C₆N₄ (tetracyanoethylene) (space group Pm3̄m) / r2SCAN+D4 (remark: doubtful: it includes the strain energy of another functional's geometry) / energy relative to the P21/c structure: -296.4 meV/atom